The (101) face of tetragonal AlMo$_{4}$Nb$_{5}$ (P4/mmm) (9.5 Å film) was studied in HSE06, where its density of states within about 0.2 eV of the Fermi level equals 0.709 states/eV per atom.
The (101) face of tetragonal CaCu$_{2}$La$_{2}$O$_{6}$ (I4/mmm) (3.7 Å film) was studied in HSE06, where its density of states within about 0.2 eV of the Fermi level equals 0.214 states/eV per atom.
Within GGA-PBEsol, the (10-10) surface of CoAl6Ge2 (P-62m) (5.7 Å film) is found to have a density of states within about 0.2 eV of the Fermi level of 0.449 states/eV per atom.
Within vdW-DF-cx, the (100) face of tetragonal HfNTa (P4/nmm) (4.9 Å film) is found to have a density of states within about 0.2 eV of the Fermi level of 0.731 states/eV per atom.
The (010) face of orthorhombic ordered Ta$_{0.5}$Nb$_{1.5}$C (Pmn2$_{1}$) (10.9 Å film) was studied in r²SCAN, where its density of states within about 0.2 eV of the Fermi level equals 0.556 states/eV per atom.
Within GGA-PBEsol, the (001) face of monoclinic GeLaRh (C2/m) (5.2 Å film) is found to have a density of states within about 0.2 eV of the Fermi level of 0.848 states/eV per atom.
The (110) face of CsCl-type CaPd (12.3 Å film) was studied in GGA-PBEsol (remark: doubtful), where its density of states within about 0.2 eV of the Fermi level equals 0.366 states/eV per atom.
A slab model of the (100) surface of InPtRhSc (about 11 Å thick, with Cd for the outermost In) was studied in r²SCAN, where its density of states within about 0.2 eV of the Fermi level equals 0.503 states/eV per atom.
BaMnFeP2 (I-4m2) was studied in LDA (remark: doubtful), where its density of states within about 0.2 eV of the Fermi level equals 0.698 states/eV per atom, its spin polarisation near the Fermi level equals 2.93 % and its largest spin moment on one atom equals 2.617 μB.
Within r²SCAN, the (100) face of tetragonal Hf$_{2}$Ni (I4/mcm) (9.5 Å film) is found to have a density of states within about 0.2 eV of the Fermi level of 1.411 states/eV per atom.
Within LDA, the (010) face of monoclinic S$_{3}$Zr$_{2}$ (C2/m) (10.7 Å film) is found to have a density of states within about 0.2 eV of the Fermi level of 0.482 states/eV per atom.
Within HSE06, trigonal CrMo$_{2}$N$_{4}$V (P3m1) is found to have a density of states within about 0.2 eV of the Fermi level of 0.322 states/eV per atom.
The (010) face of monoclinic SSe$_{5}$Sn$_{5}$ (C2/m) (8.7 Å film) was studied in GGA-PBEsol, where its density of states within about 0.2 eV of the Fermi level equals 0.446 states/eV per atom.
Within HSE06, the (100) face of tetragonal Nb$_{4}$Ti$_{4}$Zn (I4/mmm) (14.0 Å film) is found to have a density of states within about 0.2 eV of the Fermi level of 0.917 states/eV per atom.
The (10-10) surface of MgY4Zn2Al (R-3m) (5.9 Å film) was studied in HSEsol, where its density of states within about 0.2 eV of the Fermi level equals 0.806 states/eV per atom.
Within MS-PBEl, the (100) face of tetragonal LaSi$_{4}$Sr (I-4m2) (8.7 Å film) is found to have a density of states within about 0.2 eV of the Fermi level of 0.436 states/eV per atom.
A slab model of the (101) surface of SbSc$_{2}$ (about 7 Å thick, with Cu for the outermost Sc) was studied in OFR2, where its density of states within about 0.2 eV of the Fermi level equals 0.359 states/eV per atom.
Within r²SCAN, rhombohedral CZr$_{2}$ (R-3m) is found to have a density of states within about 0.2 eV of the Fermi level of 0.556 states/eV per atom and a mean Fermi velocity of 3.925 10⁵ m/s.
Within BLYP, the (10-10) face of trigonal AlCu$_{6}$Y$_{2}$ (P-3m1) (13.9 Å film) (remark: doubtful) is found to have a density of states within about 0.2 eV of the Fermi level of 0.589 states/eV per atom.
Within GGA-PBEsol, the (101) face of tetragonal Al$_{3}$Ru$_{2}$ (I4/mmm) (12.0 Å film) is found to have a density of states within about 0.2 eV of the Fermi level of 0.406 states/eV per atom.
Within r²SCAN, the (11-20) surface of La3ZnN (R-3c) (3.5 Å film) is found to have a density of states within about 0.2 eV of the Fermi level of 0.807 states/eV per atom.
monoclinic Mo$_{4}$TaW$_{2}$ (Cm) was studied in GGA-PBEsol, where its density of states within about 0.2 eV of the Fermi level equals 0.456 states/eV per atom, its shear modulus (Hill average) equals 131.1 GPa, its Young's modulus (Hill average) equals 340.8 GPa, its Poisson's ratio (Hill average) equals 0.299, its longitudinal speed of sound in a polycrystal equals 5.702 km/s and its transverse speed of sound in a polycrystal equals 3.051 km/s.
The (100) face of monoclinic Ba$_{2}$CaSr$_{6}$ (C2/m) (18.7 Å film) was studied in r²SCAN, where its density of states within about 0.2 eV of the Fermi level equals 1.448 states/eV per atom.
Within r²SCAN, the (0001) surface of Ag3Ga2 (R-3) (10.7 Å film) is found to have a density of states within about 0.2 eV of the Fermi level of 0.274 states/eV per atom.